Calculated properties

In the lab, TiSeTe (CdI2 type, P-3m1) shows a density of 5.79 g/cm³ (X-ray diffraction).
Task: estimate the PBE+D3(BJ) result for TiSeTe (space group R3m).
Answer: lattice parameter a 3.553 angstrom, unit-cell edge length c 19.56 angstrom, density 5.929 g/cm^3, mean nearest-neighbour (NN) spacing 2.626 angstrom and mean interlayer distance 6.520 angstrom